DFT results

formula & method & remark & result \\
\hline
Cr contact to β-Ga$_2$O$_3$(010) & r²SCAN with HSE06 band edges & this method failed its lab check & Φ$_{Bn}$ 0.20 eV; Φ$_{Bp}$ 3.99 eV \\
Cu$_6$Sn$_5$(100)/AlInAs$_2$(100) [zincblende (110)] contact & r²SCAN+rVV10 with HSE06 band edges & this method failed a lab check: a barrier's change between two metals on one substrate & Φ$_{Bn}$ 0.58 eV; Φ$_{Bp}$ 0.82 eV \\
La$_4$Rh$_3$ contact to InGaAs$_2$(001) & r²SCAN with HSE06 band edges & this method failed its lab check & Φ$_{Bn}$ -0.48 eV; Φ$_{Bp}$ 1.00 eV \\
amorphous B$_{0.6}$Hf$_{0.4}$O$_{1.03}$N$_{0.44}$/4H-SiC gate stack & r²SCAN with hybrid band edges & a learned potential made the glass; this method failed a lab check: barrier for electrons & conduction band offset E$_c$(insulator) − E$_c$(semiconductor) 1.254 eV \\
HfZn$_2$ contact to Si(111) & r²SCAN with HSE06 band edges & this method failed its lab check & Φ$_{Bn}$ 0.44 eV; Φ$_{Bp}$ 0.68 eV \\
NbAl$_3$ contact to Ge(111) & r²SCAN with HSE06 band edges & this method failed its lab check & Φ$_{Bn}$ 0.69 eV; Φ$_{Bp}$ -0.03 eV \\
Ca contact to c-BN(001) & r²SCAN with HSE06 band edges & this method failed its lab check & Φ$_{Bn}$ 3.79 eV; Φ$_{Bp}$ 2.00 eV \\
amorphous Sc$_{0.6}$La$_{0.4}$O$_{1.5}$/Si gate stack & r²SCAN with hybrid band edges & a learned potential made the glass; this method failed its lab check & conduction band offset E$_c$(insulator) − E$_c$(semiconductor) 1.966 eV; valence band offset E$_v$(semiconductor) − E$_v$(insulator) 2.535 eV \\